DFT results

According to r2SCAN+U, NaCrP2O7 in P21/c has an electron effective mass along a direction 10° from [101̄] of 4.4 m_e, an electron effective mass along a direction 6° from [101] of 8.5 m_e and an electron effective mass along the b axis of 9.7 m_e.
According to r2SCAN+rVV10, Cs2GaBSe4 in C2 has an effective electron mass at 12° to the ab-plane normal of 0.48 m_e, an effective mass of electrons at an angle of 12° to the crystallographic a axis of 0.74 m_e and an electron effective mass along the b axis of 4.4 m_e.
At the r2SCAN+rVV10 level, ZrSn₂F₈ in #12 shows an electron effective mass along a direction 14° from [101̄] of 0.54 m_e, an electron effective mass along a direction 17° from [101] of 2.4 m_e and an electron effective mass along the b axis of 11 m_e.
According to DFT (r2SCAN), Dy₂OS₂ in #14 has an electron effective mass along the b axis of 1.3 m_e, an electron effective mass at 12° from the c axis of 2.4 m_e and a conduction-band effective mass 12° off the bc-plane normal of 11 m_e.
At the DFT (r2SCAN) level, CaCm₂S₄ in #122 shows an in-plane (ab) electron effective mass of 0.99 m_e and an electron effective mass along the c axis of 1.2 m_e.
At the DFT (r2SCAN) level, α-rhombohedral boron shows an in-plane (ab) electron effective mass of 0.61 m_e and an electron effective mass along the c axis of 1.5 m_e. In the lab, B (β-rhombohedral, R-3m) shows an electron mass of 4.5 m_e.
At the r2SCAN+rVV10 level, Cs₂SeI₄ in #139 shows an in-plane (ab) electron effective mass of 0.37 m_e.
At the r2SCAN+rVV10 level, ZnInGaTe₄ in #82 shows an in-plane (ab) electron effective mass of 0.30 m_e and an electron effective mass along the c axis of 0.36 m_e.
According to DFT (r2SCAN), CuRhSiS4 in Imma has an electron effective mass along the c axis of 0.49 m_e, an electron effective mass along the b axis of 0.55 m_e and an a-axis electron effective mass of 0.58 m_e.
At the DFT (r2SCAN) level, AgMgHg₂F₈ in #2 shows an electron effective mass along a direction 23° from [11̄0] of 21 m_e.
According to DFT (r2SCAN), K4RaH6 in Cmcm has an electron effective mass along the b axis of 0.41 m_e, an a-axis electron effective mass of 0.60 m_e and an electron effective mass along the c axis of 1.3 m_e.
At the DFT (r2SCAN) level, uranophane (CaU₂Si₂O₁₀(OH)₂·5H₂O) in #4 shows an electron effective mass along the b axis of 15 m_e.
At the r2SCAN+rVV10 level, As₂Se₂S in #12 shows an electron effective mass along the b axis of 0.12 m_e, an electron effective mass at 26° from the c axis of 0.24 m_e and a conduction-band effective mass 26° off the bc-plane normal of 1.1 m_e.
At the r2SCAN+rVV10 level, BaCeCuSe₃ in #63 shows an a-axis electron effective mass of 0.44 m_e, an electron effective mass along the b axis of 0.81 m_e and an electron effective mass along the c axis of 1.1 m_e.
At the r2SCAN+U level, PbZnNiO₄ in #74 shows an electron effective mass along the c axis of 0.23 m_e, an a-axis electron effective mass of 0.25 m_e and an electron effective mass along the b axis of 0.29 m_e.
According to r2SCAN+rVV10, Cs2GeB4S9 in C2 has a conduction-band effective mass 9° off the bc-plane normal of 0.66 m_e, an electron effective mass along the b axis of 1.1 m_e and an electron effective mass at 9° from the c axis of 5.8 m_e.
According to r2SCAN+rVV10, Ba₃Bi₂O in #55 has an electron effective mass along the b axis of 0.28 m_e, an a-axis electron effective mass of 1.1 m_e and an electron effective mass along the c axis of 1.1 m_e.
According to DFT (r2SCAN), KCuAsO₄ in #82 has an in-plane (ab) electron effective mass of 25 m_e and an electron effective mass along the c axis of 24 m_e.
According to r2SCAN+U, Zn2Ta2VO8 in C2/c has an effective electron mass at 36° to the ab-plane normal of 2.3 m_e, an electron effective mass along the b axis of 4.0 m_e and an electron effective mass along a direction 20° from [101̄] of 4.2 m_e.
According to r2SCAN+rVV10, Zn2P2Se6 in C2/m has an effective electron mass at 2° to the ab-plane normal of 0.60 m_e and an electron effective mass perpendicular to that direction of 0.16 m_e.
According to DFT (r2SCAN), LaCuO₃ in #167 has an in-plane (ab) electron effective mass of 1.4 m_e and an electron effective mass along the c axis of 1.1 m_e.
At the DFT (r2SCAN) level, RbBiCu₂F₈ in #97 shows an in-plane (ab) electron effective mass of 7.1 m_e and an electron effective mass along the c axis of 45 m_e.
At the r2SCAN+rVV10 level, Sn5S2Br6 in C2/m shows an electron effective mass along the b axis of 0.25 m_e, an a-axis electron effective mass of 0.56 m_e and a me* (⊥ ab) of 28 m_e.
At the r2SCAN+rVV10 level, Na₄HfTe₄ in #121 shows an in-plane (ab) electron effective mass of 0.62 m_e and an electron effective mass along the c axis of 5.1 m_e.